Calculated properties

1. GaAlNAs(11$\bar{2}$0) (P3m1), 7.1 Å film: DFT (PBE) CBM depth below vacuum 4.25 eV